## NbWTe4 in Cm, isolated sheet, 1L
r2SCAN+rVV10 results
work function: 5.07 eV

## W3SiGe5(010) slab in Fmm2, 21.2 Å slab
DFT-PBE results
density of states within about 0.2 eV of the Fermi level: 0.495 states/eV per atom

## TaNbO5 in Pmc21, neutral antisite Ta on the Nb sublattice, 28-atom supercell, elemental reference states
DFT-PBEsol results
remark: doubtful
formation energy: -0.49 eV

## BiBr3 in C2/m, isolated sheet, 2 monolayers
PBE+D3(BJ) results
mean distance to the nearest neighbour: 2.887 Å
height between the outermost atoms: 9.822 Å
mean spacing of the layers: 6.459 Å